DFT results

Al$_5$Co$_6$Fe [Cmmm, orthorhombic], (131) surface plane; RPBE; work function Φ 4.25 eV
Mn$_6$Si$_2$B [P$\bar{6}$2m, hexagonal], (10$\bar{1}$0) surface plane; r2SCAN; surface energy per unit area 2.10 J/m²
Zr48Ge16C [P2], no spin; r2SCAN; volumetric mass density 6.78 g/cm^3; cohesive energy per atom 5.87 eV/atom; DOS at E$_F$ 0.902 per eV per atom
Ni$_2$CoCa$_2$As$_3$ [Immm, orthorhombic]; r2SCAN; volumetric mass density 5.82 g/cm^3; formation energy with respect to competing phases 41 meV atom⁻¹; cohesive energy per atom 4.09 eV/atom; DOS at E$_F$ 0.49 per eV per atom
Sc$_2$CSb [P6$_3$/mmc, hexagonal]; r2SCAN; net magnetization 0.00 μB/atom
AgCuSe2 [P21/c], (110) surface; r2SCAN (remark: perhaps lowered by a distortion); surface energy per unit area 0.28 J/m²
InBiS$_2$ [R$\bar{3}$m, rhombohedral]; r2SCAN, harmonic; r2SCAN-calculated lowest optical vibrational frequency at Γ (minus sign for imaginary modes) 38 cm⁻¹; r2SCAN wavenumber of the highest optical mode at Γ excluding the non-analytical term 215 cm⁻¹; minimum r2SCAN phonon frequency at cell-doubling zone-boundary points (negative if imaginary) 26 cm⁻¹; largest-magnitude imaginary frequency in the r2SCAN phonon spectrum (shown as negative, 0 if none) 0 cm⁻¹; upper limit of the r2SCAN phonon spectrum 231 cm⁻¹; ⟨ω$_{ph}$⟩ (r2SCAN) 110 cm⁻¹
V3C [Cmcm], no spin; r2SCAN; calculated band gap 0.00 eV
Zr4Pt2N [Fd-3m]; r2SCAN; surface energy of the most stable facet and termination 1.77 J/m²; work function ϕ of the energetically favoured termination of the easiest-to-form crystal face 2.97 eV
Cu$_2$K$_2$GeSe$_4$ [Ibam, orthorhombic], (001) surface plane; HSE06, as a correction to r2SCAN+rVV10; ionisation energy calculated with HSE06 2.49 eV; HSE06 electron affinity 0.76 eV
V6CoRh [Pm-3]; r2SCAN; modulus of elasticity in shear 114 GPa; E-modulus 292 GPa
SnZnSbP [Cc, monoclinic]; G0W0 from r2SCAN (with r2SCAN's spin-orbit coupling added); calculated direct bandgap E$_g$,dir (G0W0 with SOC) 0.83 eV; calculated G0W0+SOC direct–fundamental gap difference 0.00 eV